DFT results

* 4H-SiC (space group P63mc), Cl on C's site next to vanadium (V, which isn't a vacancy) on Si's site, 4H polytype, charge 0, spin 1, on the quasi-cubic site of C and the quasi-cubic site of Si, about Cs symmetry, nucleus: Si with 4 C at 1.84 to 1.90 Å, 3.16 Å from the atom with the most spin, mean of 4 alike: r2SCAN on HSE06 geometries spin-up minus spin-down electron count in the atom's Voronoi cell 0.007 electrons
* monoclinic HfO₂, In_Hf-Nb_Hf complex, charge +1, spin 1/2, about C1 symmetry, nucleus: Hf with 7 O at 2.04 to 2.23 Å, 2.23 Å from the atom with the most spin: r2SCAN on HSE06 geometries spin-up minus spin-down electron count in the atom's Voronoi cell -0.012 electrons